First-principles data

[r²SCAN+rVV10] α-cristobalite SiO2(101) with 4.9 single silanols per nm², reaction O-Ti(C5Me5)(OMe)2* + H2O → O-Ti(C5Me5)(OH)(OMe)* + MeOH (co-reactant's ligand exchange; following O-H* + Ti(C5Me5)(OMe)3 → O-Ti(C5Me5)(OMe)2* + MeOH; the grafted Ti is bonded to one O of the surface), 1.63 nm² cell: calculated gap between the highest occupied and lowest unoccupied levels of the unreacted thin slab (surface states included) = 3.38 eV, calculated HOMO–LUMO gap of the thin slab at the TS (including surface states) = 2.99 eV